RbK2TmV2O8 in P-3m1, trigonal was studied in HSEsol (remark: 4f levels left out), where its calculated band gap equals 5.1 eV.